{"compound": "Mg2Zn3S4Se", "space_group": "R3m", "system": "+4.5% biaxial strain in the (0001) plane, other dimensions held", "method": "PET-MAD-S 1.6 (machine-learned potential)", "strain energy per atom [meV atom⁻¹]": 37.34, "average of the two in-plane principal stresses (tension taken as positive) [GPa]": 5.636}
{"compound": "Li₆NbAsO₈", "space_group": "No. 3", "system": "uniaxial strain ∥ [010]: +3%, transverse dimensions constant", "method": "GGA-PBEsol", "strain energy per atom [meV atom⁻¹]": 3.983, "uniaxial stress (tension positive) [GPa]": 4.738}
{"compound": "nickel(II) sulfide", "space_group": "No. 225", "system": "-0.5% (001) biaxial strain", "method": "WC", "remark": "doubtful: it includes the strain energy of another functional's geometry", "strain energy per atom [meV atom⁻¹]": 1.199}
{"compound": "Ni₉Al₃C", "space_group": "No. 123", "system": "+2.4% biaxial strain in (001), no Poisson relaxation", "method": "PET-OMat-S (machine-learned potential)", "strain energy per atom [meV atom⁻¹]": 15.64, "average of the two in-plane principal stresses (tension taken as positive) [GPa]": 8.913}
{"compound": "Ta2MoCo9", "space_group": "R-3m", "system": "-1.6% uniaxial strain along [0001]", "method": "PET-OMat-S (machine-learned potential)", "strain energy per atom [meV atom⁻¹]": 3.492, "uniaxial stress (tension positive) [GPa]": -5.974}
{"compound": "4H-SiC", "space_group": "P63mc", "system": "+3.6% biaxial strain in the (0001) plane", "method": "PET-OMAD-S (machine-learned potential)", "strain energy per atom [meV atom⁻¹]": 44.55, "average of the two in-plane principal stresses (tension taken as positive) [GPa]": 17.81}
{"compound": "SrCaO₂", "space_group": "No. 166", "system": "-1.2% axial strain in the [0001] direction", "method": "MACE-MPA-0 (machine-learned potential)", "strain energy per atom [meV atom⁻¹]": 1.133, "uniaxial stress (tension positive) [GPa]": -1.900}
{"compound": "Ba₂Ag₂PBi", "space_group": "No. 187", "system": "+1.5% (112̄0) biaxial strain", "method": "PET-MAD-S 1.6 (machine-learned potential)", "strain energy per atom [meV atom⁻¹]": 2.615, "average of the two in-plane principal stresses (tension taken as positive) [GPa]": 0.940}
{"compound": "SnGe7", "space_group": "R3m", "system": "-1.5% biaxial strain in the (0001) plane", "method": "MACE-MPA-0 (machine-learned potential)", "strain energy per atom [meV atom⁻¹]": 4.810, "average of the two in-plane principal stresses (tension taken as positive) [GPa]": -2.157}
{"compound": "perovskite potassium nickel trifluoride", "system": "-0.8% (001) biaxial strain", "method": "RPBE", "remark": "doubtful", "strain energy per atom [meV atom⁻¹]": 0.782, "average of the two in-plane principal stresses (tension taken as positive) [GPa]": -1.122}
{"compound": "cubic perovskite lanthanum aluminate", "system": "uniaxial strain ∥ [111]: +3%, transverse dimensions constant", "method": "PET-OMAD-S (machine-learned potential)", "strain energy per atom [meV atom⁻¹]": 10.56, "uniaxial stress (tension positive) [GPa]": 9.935}
{"compound": "Ti₃Pt₂CuAl₆", "space_group": "No. 44", "system": "+2% (010) biaxial strain", "method": "PET-OMAD-S (machine-learned potential)", "strain energy per atom [meV atom⁻¹]": 6.791, "average of the two in-plane principal stresses (tension taken as positive) [GPa]": 3.596}
{"compound": "HgZnSeTe", "space_group": "R3m", "system": "-3% biaxial strain in the (10-10) plane", "method": "GGA-PBEsol", "strain energy per atom [meV atom⁻¹]": 11.97, "average of the two in-plane principal stresses (tension taken as positive) [GPa]": -2.202}
{"compound": "SrCaCu₂Sb₂", "space_group": "No. 164", "system": "-2% axial strain in the [0001] direction", "method": "GGA-PBE", "strain energy per atom [meV atom⁻¹]": 1.735, "uniaxial stress (tension positive) [GPa]": -1.069}
{"compound": "TiPtSi₂", "space_group": "No. 11", "system": "+1.5% (001) biaxial strain", "method": "PET-MAD-S 1.6 (machine-learned potential)", "remark": "doubtful: it relaxed to a cell whose proportions differ from the given one's by over 8%", "strain energy per atom [meV atom⁻¹]": 1.616, "average of the two in-plane principal stresses (tension taken as positive) [GPa]": 1.138}
{"compound": "anatase (titanium dioxide)", "system": "+3% biaxial strain in (001), no Poisson relaxation", "method": "GFN1-xTB (tight binding)", "strain energy per atom [meV atom⁻¹]": 18.55, "average of the two in-plane principal stresses (tension taken as positive) [GPa]": 8.885}
{"compound": "Ti₇NbC₄", "space_group": "No. 160", "system": "+2.4% biaxial strain in (101̄0), no Poisson relaxation", "method": "GFN1-xTB (tight binding)", "strain energy per atom [meV atom⁻¹]": 20.42, "average of the two in-plane principal stresses (tension taken as positive) [GPa]": 9.821}
{"compound": "scandium tantalate", "space_group": "No. 65", "system": "-2.4% (001) biaxial strain", "method": "GGA-PBE", "strain energy per atom [meV atom⁻¹]": 15.75, "average of the two in-plane principal stresses (tension taken as positive) [GPa]": -8.538}
{"compound": "InGaO₃", "space_group": "No. 8", "system": "-3.6% axial strain in the [010] direction", "method": "PET-OMat-S (machine-learned potential)", "strain energy per atom [meV atom⁻¹]": 9.702, "uniaxial stress (tension positive) [GPa]": -6.851}
{"compound": "cadmium thiogallate (CdGa₂S₄)", "system": "+3% axial strain in the [100] direction", "method": "GGA-PBEsol", "strain energy per atom [meV atom⁻¹]": 2.246, "uniaxial stress (tension positive) [GPa]": 1.167}
{"compound": "CaHfNi₄Si₄", "space_group": "No. 12", "system": "+2% axial strain in the [100] direction", "method": "PET-OMat-S (machine-learned potential)", "strain energy per atom [meV atom⁻¹]": 2.668, "uniaxial stress (tension positive) [GPa]": 2.961}
{"compound": "rock salt magnesium oxide", "system": "+0.75% axial strain in the [110] direction", "method": "rigid-ion Morse (force field)", "strain energy per atom [meV atom⁻¹]": 0.420, "uniaxial stress (tension positive) [GPa]": 1.873}
{"compound": "hafnium germanate", "space_group": "No. 88", "system": "-1.5% axial strain in the [100] direction", "method": "PET-OMat-S (machine-learned potential)", "strain energy per atom [meV atom⁻¹]": 2.367, "uniaxial stress (tension positive) [GPa]": -4.699}
{"compound": "nickel oxide", "space_group": "No. 131", "system": "-1% axial strain in the [100] direction", "method": "GGA-PBEsol", "strain energy per atom [meV atom⁻¹]": 0.770, "uniaxial stress (tension positive) [GPa]": -2.342}